diamond cubic Si [Fd-3m], S on Si's site next to interstitial O, charge +1, spin 1/2, about C1 symmetry, nucleus: Si with 4 Si at 2.35 to 2.36 Å, 5.78 Å from the atom with the most spin by DD-PBE0 on HSE06 geometries (remark: the isotropic part lacks core polarization) → ²⁹Si isotropic hyperfine coupling constant -27.8 MHz, anisotropic ²⁹Si hyperfine constant b (A∥ = a + 2b) -1.76 MHz